Simulation summary

the reaction SiI* + H* → HI* + Si* on Ni-terminated δ-Ni2Si(100) (axes b < a < c) was studied in r2SCAN+rVV10//rev-vdW-DF2 (remark: the same calculation in rev-vdW-DF2 missed its lab check; a bond is so stretched that an adsorbate may be little more than its pieces; a lower path, on which other bonds change too, may exist), where its activation barrier from the separately adsorbed reactants equals 1.40 eV.

the vacancy left by removing one Si atom from the Si/Ti-terminated (001) surface of FeB-type TiSi (most stable termination, unreconstructed) was studied in RPBE + transition-state theory with r2SCAN vibrations (remark: the same calculation in r2SCAN missed its lab check on pure metals' adatoms; uses lower magnetic states in which it wasn't relaxed; this ideal face wouldn't be stable in equilibrium), where its log10 of the defect's own diffusion coefficient in cm²/s at 300 °C (along [010]) equals -19.0, its log10 of the surface mass-transport diffusivity δD in cm³/s at 100 °C (along [010], stoichiometric crystal) equals -54.4, its log10 of the surface mass-transport diffusivity δD in cm³/s at 300 °C (along [010], stoichiometric crystal) equals -38.3 and its log10 of the surface mass-transport diffusivity δD in cm³/s at 400 °C (along [010], stoichiometric crystal) equals -33.9.

a dangling bond on an In atom bonded to two As and one O, close to the interface of In-terminated InAs(001) with Al₂O₃ (0.7 Å into the InAs from interface 2, the lower cation-terminated (001) face of InAs against Al2O3, total charge 0, reaction: In• + H2 → In-H + H) was studied in r2SCAN+rVV10 (remark: one path at one site in one model; the released atom ends up bonded, not free; not checked against measurements), where its reverse barrier equals 0.09 eV.

the gas-phase dissociative electron attachment e⁻ + Mo(allyl)(CO) → Mo(CO)⁻ + allyl was studied in ωB97M-V//ωB97X-D3(BJ) (remark: not checked against measurements; a ground state's spin is unsure; spin-contaminated), where its thermochemical threshold energy at 0 K equals 2.06 eV.